Calculated properties

GaSe (0001) [P6<sub>3</sub>/mmc]/rhombohedral IrF<sub>3</sub> (0001) by r2SCAN+rVV10 → work of separation per unit area 0.58 J/m², closest atomic contact across the interface 2.41 Å, dipole potential step across the interface -2.43 eV
Co(0001) on KCl(110) (rock salt structure) by r2SCAN+rVV10 (remark: this method failed a lab check: a work of adhesion's change between two substrates) → interface separation energy 0.51 J/m², work of adhesion (limited to the metal's work of cohesion) 0.51 J/m², contact angle 143 deg
Y on InGaAs2(001) by r2SCAN meta-GGA → interfacial energy -3.48 J/m²
GaAs/In0.5625Al0.25Ga0.1875P on GaAs(001) by HSE06 with spin–orbit coupling → conduction band offset (In<sub>0.5625</sub>Al<sub>0.25</sub>Ga<sub>0.1875</sub>P relative to GaAs) 0.266 eV, valence band offset (GaAs relative to In<sub>0.5625</sub>Al<sub>0.25</sub>Ga<sub>0.1875</sub>P) 0.579 eV, calculated bandgap of GaAs 1.304 eV, calculated bandgap of In<sub>0.5625</sub>Al<sub>0.25</sub>Ga<sub>0.1875</sub>P 2.149 eV
interface between Pt (111) and anatase-structured TiO<sub>2</sub> (101) by r2SCAN+rVV10 (remark: this method failed a lab check: a work of adhesion's change between two substrates) → interface separation energy 0.80 J/m², work of adhesion (limited to the metal's work of cohesion) 0.80 J/m², contact angle 128 deg
crystalline NbWC2 on amorphous Al2O3 with 2 O/nm² between them by r2SCAN meta-GGA (remark: a learned potential made the glass) → vacuum WF of the gate electrode with the dielectric removed 5.413 eV, unrelaxed W<sub>sep</sub> 2.141 J/m²
HfO<sub>2</sub> (011) [Pbca] covered by hexagonal NiAs (10-10) by r2SCAN+rVV10 with HSE06 band edges (remark: this method failed a lab check: a barrier's change between two metals on one substrate) → E<sub>c</sub> − E<sub>F</sub> at the interface 2.42 eV, E<sub>F</sub> − E<sub>v</sub> at the interface 3.58 eV
cubic Co (111)/rhombohedral MoS<sub>2</sub> (0001) by r2SCAN+rVV10 → closest atomic contact across the interface 2.17 Å, dipole potential step across the interface 0.38 eV
orthorhombic Ba<sub>3</sub>P<sub>4</sub> (010)/orthorhombic MgSiN<sub>2</sub> (100) by r2SCAN+rVV10 → work of separation per unit area 1.06 J/m², closest atomic contact across the interface 1.75 Å, dipole potential step across the interface -0.96 eV
hexagonal Hf (0001)/cubic ThP (100) by r2SCAN+rVV10 → work of separation per unit area 2.41 J/m², closest atomic contact across the interface 2.62 Å, work function difference (Hf minus ThP) 1.78 eV
cubic Fe (100)/cubic TiC (100) by r2SCAN+rVV10 → work of separation per unit area 3.14 J/m², closest atomic contact across the interface 2.01 Å, work function difference (Fe minus TiC) -0.58 eV
interface between TiAl (101) and YF<sub>3</sub> (001) by r2SCAN+rVV10 (remark: this method failed a lab check: a work of adhesion's change between two substrates) → interface separation energy 0.89 J/m², work of adhesion (limited to the metal's work of cohesion) 0.89 J/m², contact angle 124 deg